DFT results

Crystal & Theory & Remark & Result \\
\hline
Te-Sb glass (15 at.% Sb, balance Te) & r²SCAN+rVV10 & a learned potential made the glass & density 5.84 g cm⁻³ \\
SiAlON glass (25.2 at.% Si, 16.1 at.% Al, 27 at.% O and 31.7 at.% N) & r²SCAN+rVV10 & a learned potential made the glass & density 2.951 g cm⁻³; tensile modulus 183.878 GPa; mean cation coordination number 4.122; average bond length 1.761 angstrom; formation energy -1.956 eV atom⁻¹ \\
amorphous Ta62La38 oxide & r²SCAN+rVV10 & a learned potential made the glass & density 7.42 g cm⁻³ \\
Se-Ge-In-P glass (21 at.% Ge, 20 at.% In and 12 at.% P, balance Se) & r²SCAN+rVV10 & a learned potential made the glass & density 4.97 g cm⁻³ \\
aluminum lanthanum hafnium zirconium oxide glass (La/(Al+La+Hf+Zr) = 0.2, Hf/(Al+La+Hf+Zr) = 0.09, Zr/(Al+La+Hf+Zr) = 0.06) & r²SCAN+rVV10 & a learned potential made the glass & density 4.793 g cm⁻³; tensile modulus 124.196 GPa; mean cation coordination number 5.317; average bond length 2.047 angstrom; formation energy -3.427 eV atom⁻¹ \\
lanthanum strontium oxide glass (Sr/(La+Sr) = 0.42) & r²SCAN+rVV10 & a learned potential made the glass & density 5.41 g cm⁻³ \\
Te-Ga glass (11 at.% Ga, balance Te) & r²SCAN+rVV10 & a learned potential made the glass & density 5.61 g cm⁻³ \\
Se-In-Sn glass (11 at.% In and 7 at.% Sn, balance Se) & r²SCAN+rVV10 & a learned potential made the glass & density 4.80 g cm⁻³ \\